| Crystal | Space group | System | Theory | Remark | Result |
|---|---|---|---|---|---|
| CdHgSeTe | R3m, rhombohedral | - | DFT-PBEsol | - | lattice constant a 4.465 Å; lattice constant c 21.84 Å |
| InI | Cmcm | (001) surface, 4.7 Å film | DFT (LDA) | doubtful: it includes the strain energy of another functional's geometry | surface energy 0.20 J/m² |
| Ti3W | Fm-3m, cubic | - | DFT-PBEsol | doubtful: the cell and its end members may not have kept one structure | energy of mixing from W and Ti in the Im-3m structure -28.09 meV/atom |
| rock-salt magnesium selenide(001) surface | - | 16.3 Å thin film | DFT-r2SCAN | - | electron affinity 3.00 eV |